Compound  Space group  System  Functional  Remark  Result
hexagonal NiO₂  P6₃mc  -  HSE06+D3  -  lattice constant a 2.760 angstrom; unit-cell edge length c 9.125 angstrom; density 5.001 g/cc; mean NN distance 1.846 angstrom; mean layer spacing 4.563 angstrom
trigonal AlPd₄ZnZr₂  P3̄m1  cobalt atom occupying a palladium lattice site (next to 4 Pd, 3 Zn and 4 Zr), 1 in 16  r2SCAN  -  lattice constant a 4.264 angstrom; unit-cell edge length c 8.558 angstrom; mean distance between the dopant and its 11 nearest neighbours 2.705 angstrom; atomic volume change ΔΩ/Ω_0 -0.981 %
ordered Sb₂S₀.₅Te₂.₅  -  phosphorus atom occupying a tellurium lattice site (site 3 of 3) in a sheet, 1 in 10  PBEsol  -  lattice constant a 4.114 angstrom; lattice parameter b 7.147 angstrom; geometric thickness (center to center of the outermost atoms) 7.290 angstrom; mean distance between the dopant and its 6 nearest neighbours 2.865 angstrom; change in the in-plane area per atom -2.170 %
PtPd5  P-6m2  -  r2SCAN  -  lattice constant a 2.735 angstrom; unit-cell edge length c 13.94 angstrom
triclinic Ba₂LaO₆Ru  P1̄  sodium atom occupying a barium lattice site, 1 in 6  r2SCAN  not the ground state  lattice constant a 5.974 angstrom; lattice parameter b 5.995 angstrom; unit-cell edge length c 5.977 angstrom; mean distance between the dopant and its 12 nearest neighbours 3.041 angstrom; atomic volume change ΔΩ/Ω_0 -1.429 %
cubic AsCu₃S₄  P4̄3m  molybdenum atom occupying an arsenic lattice site, 1 in 4  r2SCAN  -  lattice constant a 5.267 angstrom; mean distance between the dopant and its 4 nearest neighbours 2.245 angstrom; atomic volume change ΔΩ/Ω_0 0.451 %
orthorhombic Ag₂ClF₂  Fddd  -  r2SCAN  -  lattice constant a 7.764 angstrom; lattice parameter b 9.012 angstrom; unit-cell edge length c 9.616 angstrom
tetragonal Al₃CoNiRu  P4mm  silicon atom occupying an aluminum lattice site (next to 6 Al, 4 Co and 4 Ni), 1 in 12  PBEsol  -  lattice constant a 2.923 angstrom; unit-cell edge length c 8.456 angstrom; mean distance between the dopant and its 14 nearest neighbours 2.611 angstrom; atomic volume change ΔΩ/Ω_0 -0.647 %